Calculated properties

A surface Si atom (bonded to 3 Si, and to C of the adsorbate; 2.0 Å below the adsorbate-free surface's top heavy atom) beside reacted InMe3 (split into C2H6ClIn (with Cl from the slab, with no bond to the surface) and CH3 (on Si)) on Cl-terminated Si(111) (one Cl per top-layer Si atom) (adsorption density 0.87 nm⁻²) was studied in r2SCAN+rVV10 (remark: other products may be lower), where its bond length Si-Si equals 2.36 Å and its bond length Si-C (to the adsorbate) equals 1.88 Å.
A surface Si atom (bonded to Si and 2 Ge; 0.9 Å below the surface's top heavy atom; one of 2 alike) of clean Si₀.₅Ge₀.₅(100)-p(2×2) with buckled dimers was studied in r2SCAN+rVV10 (remark: one random arrangement of the alloy), where its bond length Si-Si equals 2.32 Å, its shortest bond length Si-Ge equals 2.36 Å and its longest bond length Si-Ge equals 2.45 Å.